{"formula": "ZrHfSiGe", "sg": "Pmmm, #47", "case": "using the ZrTiSiGe cell parameters", "xc": "DFT (PBEsol)", "D(E) averaged from about 0.2 eV below to about 0.2 eV above EF [states/eV per atom]": 0.385, "average vF [10⁵ m/s]": 5.430}
{"formula": "Ag5Pt2", "sg": "I4/mmm", "case": "on the lattice of Ag5Cu2", "xc": "DFT (PBEsol)", "D(E) averaged from about 0.2 eV below to about 0.2 eV above EF [states/eV per atom]": 0.590}
{"formula": "Ta-Fe compound Ta5Fe", "sg": "P4/mmm, #123", "xc": "PBEsol+DMFT", "largest lasting magnetic moment of any d shell in the paramagnetic regime [Bohr magnetons]": 0.470, "largest instantaneous d-electron local moment [Bohr magnetons]": 1.828, "quasiparticle mass enhancement": 1.198}
{"formula": "lanthanum lutetium phosphide LaLuP2", "sg": "P4/mmm, #123", "xc": "PET-OMat-S (machine-learned potential)", "lowest q = 0 optical phonon frequency ν_opt (minus sign if imaginary) [cm⁻¹]": 80.64}
{"formula": "Mg2Cd2ZnSe5", "sg": "R3m", "xc": "MACE-MPA-0 (machine-learned potential)", "bulk elastic modulus [GPa]": 62}
{"formula": "C3H5NS2", "sg": "P-1, #2", "xc": "DFT (r2SCAN)", "direction-averaged hole mass mh (harmonic mean) [m_0]": 1.423}
{"formula": "yttrium iron carbide YFeC2", "sg": "Amm2, #38", "xc": "hybrid DFT (HSE06)", "total magnetic moment per atom [μB/atom]": 0.50}
{"formula": "Na-Hg-Sn compound Na6HgSn2", "sg": "C2/m, #12", "xc": "DFT (r2SCAN)", "formation energy [eV/atom]": -0.26}
{"formula": "β-molybdenum disilicide", "xc": "vdW-DF3-opt1", "remark": "doubtful: the gap is so narrow that the bands may be crossed or inverted", "computed minimum direct energy gap [eV]": 0.508}
{"formula": "Co-Pt-Ni compound Co6PtNi", "sg": "C2/m, #12", "case": "+1.2% axial strain in the [100] direction", "xc": "hybrid DFT (HSE06)", "total magnetic moment per atom [μB/atom]": 1.62}
{"formula": "Nb-Ni-Co compound NbNiCo2", "sg": "P4/mmm, #123", "xc": "PET-OMat-S (machine-learned potential)", "lowest q = 0 optical phonon frequency ν_opt (minus sign if imaginary) [cm⁻¹]": 168.5}
{"formula": "magnesium zinc oxide Mg2Zn5O7", "sg": "Imm2, #44", "case": "Imm2 ordering, 29% unlike pairs", "xc": "vdW-DF", "volume [Å3/atom]": 12.8}